Calculated properties

HSE06@PBE gives zincblende boron arsenide (at 3 GPa) a calculated bandgap energy of 1.81 eV. Measurements on BAs (F-43m) at ambient pressure find a band gap of 1.8 eV (approximate value). DFT-LDA predicts that ordered Hf0.5Ti0.5Ge (space group P4/mmm) has a calculated bandgap energy of 0.00 eV. DFT (r2SCAN) predicts that TaTiCN (space group P4/mmm) has a calculated bandgap energy of 0.00 eV. DFT-LDA gives MoWHfC2 (space group R3m) (on the lattice of TiWMoC2) a calculated bandgap energy of 0.00 eV. DFT (PBE) predicts that dimolybdenum nitride (space group P4_2/mnm) has a calculated bandgap energy of 0.00 eV. In the lab, Mo2N (phase not stated) shows a band gap of 0 eV (a metal, no gap). DFT (PBEsol) predicts that NiSi3P4 (space group I-42m) (-3% biaxial strain in the (001) plane) (remark: doubtful: the gap is so narrow that the bands may be crossed or inverted) has a calculated bandgap energy of 0.10 eV. hybrid DFT (HSE06) gives zinc-blende ZnS (space group F-43m) (-2.4% uniaxial strain along [111]) a calculated bandgap energy of 3.40 eV. In the lab, unstrained ZnS (sphalerite, F-43m) shows a band gap of 3.7 eV (0 K). PBE+D3(BJ) predicts that cubic indium(III) phosphide (space group F-43m) has a calculated bandgap energy of 0.65 eV. Experiment gives InP (F-43m) a band gap of 1.35 eV (sphalerite, at Γ).